First-principles data

ordered Ga0.75Al0.25P (I-42m, #121), carriers: electrons
functional: a thermal average over PBEsol's bands (fitted to HSE06's)
electron conductivity effective mass (HSE06): 0.401 m0